cubic Li4HF3 [Pm-3m], ε = +1.5% along [111], all other strain components zero by DFT-r2SCAN → strain energy 0.536 meV per atom, uniaxial tensile stress (negative in compression) 2.290 GPa
orthorhombic Co2MoHfSi4 [Pmmm] by rMS-RPBEl (remark: doubtful: it includes the strain energy of another functional's geometry) → ΔEf -0.3 eV atom⁻¹
tetragonal AlLaO [P4/nmm], biaxial ε∥ = -1%, (001) plane by DFT-r2SCAN → near-Fermi-level density of states (DOS, window half-width ≈ 0.2 eV) 0.499 states/eV per atom, strain energy 1.903 meV per atom, ⟨σ∥⟩ (tension positive) -1.198 GPa
Sc3Ir2Ag3 [P-62m] by DFT-r2SCAN → c33 155.8 GPa, c44 47.01 GPa, ν (Hill average) 0.324, longitudinal wave speed cL in a polycrystal 4.281 km s⁻¹, transverse wave speed cT in a polycrystalline solid 2.186 km s⁻¹, Debye temperature derived from elastic moduli 276.4 K